## NbAsF [Cmmm]
PET-MAD-S 1.6 (machine-learned potential) results
remark: without LO-TO splitting
top optical phonon: 466 cm-1

## Ga₃AlN₃P [P3m1]
PBE results
density of states within about 0.2 eV of the Fermi level: 0.060 states/eV per atom

## RuCoNiSi₆ [P3m1], +1% strain applied along the [112̄0] axis
PBE results
density of states within about 0.2 eV of the Fermi level: 0.372 states/eV per atom
energy relative to the unstrained cell: 0.553 meV/atom
uniaxial stress, positive in tension: 1.420 GPa

## ordered SrHf₀.₅Ti₀.₅O₃ [P4/mcc]
PBE results
energy relative to the I4/m order: 8.681 meV/atom

## B₂NP [P3m1]
GFN1-xTB (tight binding) results
remark: without LO-TO splitting
top optical phonon: 938 cm-1

## Al₄NAs₃ [Amm2]
GFN1-xTB (tight binding) results
remark: doubtful: it relaxed to a cell whose proportions differ from the given one's by over 8%
volume: 18.3 Å³/atom

## ordered Sn₀.₅Ge₀.₅O₂ [Cmmm], +0.75% strain applied along the [010] axis
PET-MAD-S 1.6 (machine-learned potential) results
energy relative to the unstrained cell: 0.786 meV/atom
uniaxial stress, positive in tension: 3.136 GPa

## ordered Ta₀.₅Nb₀.₅P [C2], Imm2 ordering
LDA results
remark: doubtful: it includes the strain energy of another functional's geometry
energy relative to the Pc order with 38% unlike pairs: -0.731 meV/atom

## Si₄C₃Ge [Pmm2]
LDA results
volume: 13.3 Å³/atom

## Eu₄SnSb₂ [I4̄2d]
PBE+U results
energy of formation: -0.83 eV/atom

## MgSn2CdO4 [Pm]
LDA results
calculated band gap: 0.48 eV

## ordered Sr₀.₅Ca₀.₅ZrO₃ [Cmmm]
HSE06 results
calculated smallest direct gap: 4.954 eV